Simulation summary

Bi1 O6 Sb1 Sr2 (space group No. 148), in the unit cell of Ca<sub>2</sub>BiSbO<sub>6</sub> by HSE06+BSE => reflectance at 589 nm 15.61 %, refractive index at 589 nm 2.306
β-molybdenum disilicide (space group No. 180), -1.5% axial strain along [11-20] at fixed cross-section by HSE06 => theoretical band gap 0.51 eV